DFT results

a learned potential, harmonic, on a structure that the potential relaxed and DFT didn't predicts that Bi3NaS5 in P-1 has a lowest zone-center optical phonon frequency (MLIP, imaginary shown as negative) of -37 cm⁻¹, a MLIP highest zone-center phonon frequency without the non-analytical correction of 270 cm⁻¹, a minimum phonon frequency over cell-doubling q-points with a machine-learned interatomic potential (negative values denote imaginary frequencies) of -33 cm⁻¹, an imaginary soft-mode frequency from an ML potential (most negative value, 0 if none) of -37 cm⁻¹ and a maximum phonon frequency (machine-learning potential) of 281 cm⁻¹. a learned potential, harmonic, on a structure that the potential relaxed and DFT didn't gives F5FeMg in C2/c a lowest zone-center optical phonon frequency (MLIP, imaginary shown as negative) of -19 cm⁻¹, a MLIP highest zone-center phonon frequency without the non-analytical correction of 650 cm⁻¹, a minimum phonon frequency over cell-doubling q-points with a machine-learned interatomic potential (negative values denote imaginary frequencies) of -88 cm⁻¹, an imaginary soft-mode frequency from an ML potential (most negative value, 0 if none) of -88 cm⁻¹ and a maximum phonon frequency (machine-learning potential) of 683 cm⁻¹. a learned potential, harmonic, on a structure that the potential relaxed and DFT didn't predicts that ZnF2 (zinc difluoride) in Pa-3 has a lowest zone-center optical phonon frequency (MLIP, imaginary shown as negative) of 99 cm⁻¹, a MLIP highest zone-center phonon frequency without the non-analytical correction of 466 cm⁻¹, a minimum phonon frequency over cell-doubling q-points with a machine-learned interatomic potential (negative values denote imaginary frequencies) of 91 cm⁻¹, an imaginary soft-mode frequency from an ML potential (most negative value, 0 if none) of 0 cm⁻¹, a maximum phonon frequency (machine-learning potential) of 519 cm⁻¹ and a MLIP-predicted mean phonon wavenumber of 271 cm⁻¹. In experiments on ZnF2 (rutile, P42/mnm), the highest zone-centre phonon is 522 cm⁻¹ (B2g Raman). PET-MAD, harmonic, on a structure that the potential relaxed and DFT didn't gives Ru6ThY2 in C2/c a lowest zone-center optical phonon frequency (MLIP, imaginary shown as negative) of 41 cm⁻¹, a MLIP highest zone-center phonon frequency without the non-analytical correction of 240 cm⁻¹, a minimum phonon frequency over cell-doubling q-points with a machine-learned interatomic potential (negative values denote imaginary frequencies) of 22 cm⁻¹, an imaginary soft-mode frequency from an ML potential (most negative value, 0 if none) of 0 cm⁻¹, a maximum phonon frequency (machine-learning potential) of 243 cm⁻¹ and a MLIP-predicted mean phonon wavenumber of 129 cm⁻¹. a learned potential, harmonic, on a structure that the potential relaxed and DFT didn't gives CN4Si2 in Cc a lowest zone-center optical phonon frequency (MLIP, imaginary shown as negative) of 133 cm⁻¹, a MLIP highest zone-center phonon frequency without the non-analytical correction of 2264 cm⁻¹, a minimum phonon frequency over cell-doubling q-points with a machine-learned interatomic potential (negative values denote imaginary frequencies) of 33 cm⁻¹, an imaginary soft-mode frequency from an ML potential (most negative value, 0 if none) of 0 cm⁻¹, a maximum phonon frequency (machine-learning potential) of 2454 cm⁻¹ and a MLIP-predicted mean phonon wavenumber of 663 cm⁻¹. a learned potential, harmonic, on a structure that the potential relaxed and DFT didn't gives Zr2GaN in P63/mmc (element: Ga) a lowest zone-center optical phonon frequency (MLIP, imaginary shown as negative) of 79 cm⁻¹, a MLIP highest zone-center phonon frequency without the non-analytical correction of 540 cm⁻¹, a minimum phonon frequency over cell-doubling q-points with a machine-learned interatomic potential (negative values denote imaginary frequencies) of 48 cm⁻¹, an imaginary soft-mode frequency from an ML potential (most negative value, 0 if none) of 0 cm⁻¹, a maximum phonon frequency (machine-learning potential) of 547 cm⁻¹ and a MLIP-predicted mean phonon wavenumber of 260 cm⁻¹. a learned potential, harmonic, on a structure that the potential relaxed and DFT didn't gives CaCoO6Ti2 in P42/nmc (element: Co) a lowest zone-center optical phonon frequency (MLIP, imaginary shown as negative) of -72 cm⁻¹, a MLIP highest zone-center phonon frequency without the non-analytical correction of 801 cm⁻¹, a minimum phonon frequency over cell-doubling q-points with a machine-learned interatomic potential (negative values denote imaginary frequencies) of -60 cm⁻¹, an imaginary soft-mode frequency from an ML potential (most negative value, 0 if none) of -72 cm⁻¹ and a maximum phonon frequency (machine-learning potential) of 822 cm⁻¹. a learned potential, harmonic, on a structure that the potential relaxed and DFT didn't predicts that Al2VO5 in Pnnm has a lowest zone-center optical phonon frequency (MLIP, imaginary shown as negative) of -446 cm⁻¹, a MLIP highest zone-center phonon frequency without the non-analytical correction of 1029 cm⁻¹, a minimum phonon frequency over cell-doubling q-points with a machine-learned interatomic potential (negative values denote imaginary frequencies) of -445 cm⁻¹, an imaginary soft-mode frequency from an ML potential (most negative value, 0 if none) of -447 cm⁻¹ and a maximum phonon frequency (machine-learning potential) of 1029 cm⁻¹. a learned potential, harmonic, on a structure that the potential relaxed and DFT didn't gives Ba2Nb2O7 in Ima2 a lowest zone-center optical phonon frequency (MLIP, imaginary shown as negative) of 45 cm⁻¹, a MLIP highest zone-center phonon frequency without the non-analytical correction of 854 cm⁻¹, a minimum phonon frequency over cell-doubling q-points with a machine-learned interatomic potential (negative values denote imaginary frequencies) of 42 cm⁻¹, an imaginary soft-mode frequency from an ML potential (most negative value, 0 if none) of 0 cm⁻¹, a maximum phonon frequency (machine-learning potential) of 880 cm⁻¹ and a MLIP-predicted mean phonon wavenumber of 327 cm⁻¹. a learned potential, harmonic, on a structure that the potential relaxed and DFT didn't gives BTa2W2 in Cmcm a lowest zone-center optical phonon frequency (MLIP, imaginary shown as negative) of 64 cm⁻¹, a MLIP highest zone-center phonon frequency without the non-analytical correction of 630 cm⁻¹, a minimum phonon frequency over cell-doubling q-points with a machine-learned interatomic potential (negative values denote imaginary frequencies) of 32 cm⁻¹, an imaginary soft-mode frequency from an ML potential (most negative value, 0 if none) of 0 cm⁻¹, a maximum phonon frequency (machine-learning potential) of 659 cm⁻¹ and a MLIP-predicted mean phonon wavenumber of 246 cm⁻¹. a learned potential, harmonic, on a structure that the potential relaxed and DFT didn't predicts that Na2MgMnF6 in P21/c has a lowest zone-center optical phonon frequency (MLIP, imaginary shown as negative) of 69 cm⁻¹, a MLIP highest zone-center phonon frequency without the non-analytical correction of 495 cm⁻¹, a minimum phonon frequency over cell-doubling q-points with a machine-learned interatomic potential (negative values denote imaginary frequencies) of 60 cm⁻¹, an imaginary soft-mode frequency from an ML potential (most negative value, 0 if none) of 0 cm⁻¹, a maximum phonon frequency (machine-learning potential) of 543 cm⁻¹ and a MLIP-predicted mean phonon wavenumber of 259 cm⁻¹. a learned potential, harmonic, on a structure that the potential relaxed and DFT didn't gives Cd14Ga3La2 in R-3m (element: La) a lowest zone-center optical phonon frequency (MLIP, imaginary shown as negative) of 27 cm⁻¹, a MLIP highest zone-center phonon frequency without the non-analytical correction of 191 cm⁻¹, a minimum phonon frequency over cell-doubling q-points with a machine-learned interatomic potential (negative values denote imaginary frequencies) of 18 cm⁻¹, an imaginary soft-mode frequency from an ML potential (most negative value, 0 if none) of 0 cm⁻¹, a maximum phonon frequency (machine-learning potential) of 201 cm⁻¹ and a MLIP-predicted mean phonon wavenumber of 95 cm⁻¹.